Simulation summary

| Crystal | Space group | Case | Method | Remark | Surface energy [J/m2] | experimental value |
|---|---|---|---|---|---|---|
| chromium arsenide (010) | Pnma | film thickness 5.4 Å | r2SCAN | doubtful: it includes the strain energy of another functional's geometry | 1.29 | - |
| NiRhCuAl (110) | Pmm2 | film thickness 6.4 Å | r2SCAN | doubtful: it includes the strain energy of another functional's geometry | 1.50 | - |
| GaInAsSb (112̄0) | R3m | film thickness 8.8 Å | PBEsol | - | 0.41 | - |
| TiTaCo₂Si₂ (100) | Pmn2₁ | film thickness 7.3 Å | PBEsol | - | 3.18 | - |
| CsCl-type ruthenium monosilicide (110) | - | film thickness 10.3 Å | PET-OMat-S (machine-learned potential) | - | 1.54 | - |
| orthorhombic manganese phosphide (001) | - | film thickness 5.9 Å | PBE | - | 1.95 | - |
| palladium (111) | - | film thickness 13.4 Å | PET-OMat-S (machine-learned potential) | - | 1.27 | Pd (fcc, Fm-3m): mean surface energy = 2.1 J/m² |
| Si₂CGe (112̄0) | P3m1 | film thickness 3.4 Å | PBEsol | - | 0.52 | - |